DFT results

Task: estimate the optB88-vdW result for the (11-20) Cu2 Ga2 Mg1 Sr1 surface (P-3m1) (4.3-Å-thick slab).
Answer: work function 3.97 eV

Q: What does PBEsol give for the (010) B2 C1 Y1 surface (Pbam) (10.2-Å-thick slab)?
A: The work function is 3.34 eV.

Q: What does PBEsol give for the (100) Au2 Ba1 Ga1 Mg1 surface (I-4m2) (4.4-Å-thick slab)?
A: The work function is 2.78 eV.

Q: What does r2SCAN give for the (110) Ru1 Zn1 Zr2 surface (P4/mmm) (9.2-Å-thick slab)?
A: The work function is 4.09 eV.